DFT results

Q: What does r2SCAN meta-GGA give for SrCaNi2Zn in Imm2?
A: The average volume per atom is 20.4 Å³/atom.

Task: estimate the DFT (PBEsol) result for ordered SrZn0.5Cd1.5AlSi in C2.
Answer: average volume per atom 21.6 Å³/atom